Calculated properties

At the r2SCAN level, Si3Ti3V2 (space group P63/mcm, #193) shows a C_abs/V of a small sphere in water (400–700 nm) of 14 μm²/μm³ and a C_abs/V of a small sphere in water (700–1350 nm) of 3.6 μm²/μm³.
At the r2SCAN level, Ge2LaTc4 (space group Cmmm, #65) shows a C_abs/V of a small sphere in water (400–700 nm) of 6.5 μm²/μm³ and a C_abs/V of a small sphere in water (700–1350 nm) of 3.9 μm²/μm³.
At the r2SCAN level, Pd7Zr (space group I4/mmm, #139) shows a C_abs/V of a small sphere in water (400–700 nm) of 14 μm²/μm³ and a C_abs/V of a small sphere in water (700–1350 nm) of 3.9 μm²/μm³.
At the r2SCAN level, BiGe2O8Zr (space group I-4m2, #119) shows a C_abs/V of a small sphere in water (400–700 nm) of 8.2 μm²/μm³ and a C_abs/V of a small sphere in water (700–1350 nm) of 13 μm²/μm³.
At the r2SCAN level, Co2PdY3 (space group P4/mmm, #123) shows a C_abs/V of a small sphere in water (400–700 nm) of 17 μm²/μm³ and a C_abs/V of a small sphere in water (700–1350 nm) of 6.6 μm²/μm³.
According to r2SCAN, Co3FeTa2 (space group R-3m, #166) has a C_abs/V of a small sphere in water (400–700 nm) of 11 μm²/μm³ and a C_abs/V of a small sphere in water (700–1350 nm) of 3.9 μm²/μm³.
At the r2SCAN level, La2Pd4Ga5 (space group Fmmm) shows a C_abs/V of a small sphere in water (400–700 nm) of 20 μm²/μm³ and a C_abs/V of a small sphere in water (700–1350 nm) of 6.1 μm²/μm³.
According to r2SCAN, Ge4In2Sr3Zn2 (space group P-3m1, #164) has a C_abs/V of a small sphere in water (400–700 nm) of 11 μm²/μm³ and a C_abs/V of a small sphere in water (700–1350 nm) of 1.7 μm²/μm³.
According to r2SCAN, ScFeB4 (space group Pbam) has a C_abs/V of a small sphere in water (400–700 nm) of 13 μm²/μm³ and a C_abs/V of a small sphere in water (700–1350 nm) of 5.6 μm²/μm³.
According to r2SCAN, Au4InP10 (space group R3m, #160) has a C_abs/V of a small sphere in water (400–700 nm) of 5.7 μm²/μm³ and a C_abs/V of a small sphere in water (700–1350 nm) of 2.3 μm²/μm³.
At the r2SCAN level, Hf3O (space group R-3c, #167) shows a C_abs/V of a small sphere in water (400–700 nm) of 14 μm²/μm³ and a C_abs/V of a small sphere in water (700–1350 nm) of 4.4 μm²/μm³.
At the r2SCAN level, AlCa3GaSi2 (space group Imm2, #44) shows a C_abs/V of a small sphere in water (400–700 nm) of 12 μm²/μm³ and a C_abs/V of a small sphere in water (700–1350 nm) of 5.4 μm²/μm³.
According to r2SCAN, B3IrW3 (space group Cmcm, #63) has a C_abs/V of a small sphere in water (400–700 nm) of 12 μm²/μm³ and a C_abs/V of a small sphere in water (700–1350 nm) of 3.4 μm²/μm³.
At the r2SCAN level, ordered Hf0.5Zr0.5ZnGa (space group P-3m1, #164) shows a C_abs/V of a small sphere in water (400–700 nm) of 12 μm²/μm³ and a C_abs/V of a small sphere in water (700–1350 nm) of 4.8 μm²/μm³.
According to r2SCAN, ordered LaGa0.5Al3.5 (space group P-4m2, #115) has a C_abs/V of a small sphere in water (400–700 nm) of 10 μm²/μm³ and a C_abs/V of a small sphere in water (700–1350 nm) of 4.1 μm²/μm³.
At the r2SCAN level, Ti2Ta3B6 (space group Cmmm) shows a C_abs/V of a small sphere in water (400–700 nm) of 13 μm²/μm³ and a C_abs/V of a small sphere in water (700–1350 nm) of 5.0 μm²/μm³.